Compound; Space group; System; Method; Remark; Result; experiment
Cd2YBiO4Br2; Pm; -; revPBE; -; volume 23 Å³ per atom; -
GeSi7; P1; phosphorus-on-silicon substitution (site 3 of 7), 1 out of 28; MACE-MPA-0 (machine-learned potential); -; substitution energy -0.1 eV; -
Hf4S4Te3Se; -; sheet; HSE06; -; ionization potential 5.3 eV; -
NbSiC2; -; (11-20) film, thickness ≈ 8 Å, W substituted for the outermost Nb; PBE; -; work function 4.6 eV; -
Sc2OSeTe (11-20) surface; R3m; 5.5 Å slab; PBE; doubtful: it includes the strain energy of another functional's geometry; surface energy 0.4 J/m²; -
titanium dioxide-II; Pbcn; -; PBE; doubtful: it includes the strain energy of another functional's geometry; energy of formation -3.0 eV per atom; TiO2 (rutile, P42/mnm): formation enthalpy = -218 kcal/mol, or -3.151 eV/atom (298 K)
YAlO3; R-3c; (11-20) surface, 8.0 Å film; PBE; -; ionization potential 6.4 eV; -
SrZrPd2Sb2; R3m; neutral zirconium on the antimony site (3-fold site), 24-atom cell, chemical potentials of the pure elements; PET-OMat-S (machine-learned potential); -; defect formation energy 3.5 eV; -
Be3CuO4; Amm2; N substituting for O (next to 4 Be), 1 in 16; PBEsol; doubtful: it includes the strain energy of another functional's geometry; substitution energy 5.1 eV; -
TaVRu2; P4/mmm; (110) surface, 6.2 Å film; r2SCAN; -; density of states within about 0.2 eV of the Fermi level 0.961 states/eV per atom; -
Cd3Se2Te (11-20) surface; P3m1; 4.4 Å slab; PBEsol; -; electron affinity 3.7 eV; -
TiNbGe2Si2; F222; (110) surface, 8.5 Å film; PBEsol; -; "mean distance to the nearest neighbour 2.541 Å; distance between the film's outermost nuclei 7.626 Å; shortest distance between two atoms 2.501 Å"; -
BaHfNi4Al6; P6/mmm; Co substituting for Ni (site 1 of 2), 1 in 12; PBE; -; "density of states within about 0.4 eV of the Fermi level 0.635 states/eV per atom; spin polarisation near the Fermi level -3.72 %; net spin moment of the cell 0.474 μB; largest spin moment on one atom 0.407 μB"; -
4H-zinc sulfide (11-20) surface; -; 9.5 Å slab; PBEsol; -; "mean distance to the nearest neighbour 2.275 Å; distance between the film's outermost nuclei 7.881 Å; shortest distance between two atoms 2.233 Å"; -
RuRh3Al4; Im-3m; -; PET-MAD-S 1.6 (machine-learned potential); -; "transverse speed of sound in a polycrystal 3.770 km/s; elastic Debye temperature 525.9 K"; -
Hg2As3I; C2/c; -; MS2; doubtful; hole mass (harmonic mean over directions) 0.721 m_e; -